Simulation summary

| Crystal | Symmetry | System | Method | Computed band gap [eV] | lab value |
|---|---|---|---|---|---|
| Hf2ZrW2C5 | R-3m | - | r2SCAN | 0.0 | - |
| 8H-silicon carbide | P63mc, no. 186 | - | an optimally tuned hybrid | 3.0 | band gap 2.86 eV (8H, indirect, exciton gap) |
| Y11Al23Ge2N36 | P1 | - | an optimally tuned hybrid with spin-orbit coupling | 2.5 | - |
| zircon-type cerium(IV) silicate | - | - | DD-r2SCANH with spin-orbit coupling | 3.5 | - |
| orthorhombic cesium tungstate | Pnma, no. 62 | start: r²SCAN | GW (G0W0@r2SCAN) | 7.5 | - |
| monoclinic Mg2RhTiTaO8 | C2, no. 5 | - | HSE06 | 3.4 | - |
| orthorhombic Pb3HfO8 | Cmmm, no. 65 | - | HSE06 | 1.6 | - |
| triclinic La23CmCu23AuBi32 | P1, no. 1 | - | r2SCAN+rVV10 | 0.4 | - |
| monoclinic HfZrN2IBr | P21/m, no. 11 | - | HSE06 | 2.8 | - |
| rhombohedral Li6LuN3 | R-3m, no. 166 | - | HSE06 | 1.5 | - |
| orthorhombic KZnH3 | P212121, no. 19 | - | r2SCAN | 4.4 | - |
| MgAl2O4 | Cmm2 | - | HSE06 | 6.7 | - |